Simulation summary

| crystal | symmetry | functional | result |
|---|---|---|---|
| monoclinic CsGaHO10P3 | C2, no. 5 | r2SCAN + SOC | spin-splitting energy ΔE (VB) 1 meV; conduction-band spin splitting Δ_c 0.00 meV |
| monoclinic Al3FO4 | Cc, no. 9 | r2SCAN + SOC | spin-splitting energy ΔE (VB) 0.00 meV; conduction-band spin splitting Δ_c 0.00 meV |
| Bi2WO6 | Cmc21 | r2SCAN + SOC | spin-splitting energy ΔE (VB) 7 meV; conduction-band spin splitting Δ_c 290 meV |
| ramsayite (Na2O9Si2Ti2) | - | r2SCAN + SOC | spin-splitting energy ΔE (VB) 0.00 meV; α (VB spin splitting) 0.00 eV Å; conduction-band spin splitting Δ_c 0.00 meV; conduction band spin splitting parameter α_c 0.00 eV Å |